First-principles data

* Rb2AgI3 in Pnma: r²SCAN and r²SCAN+rVV10 static dielectric constant κ 5.6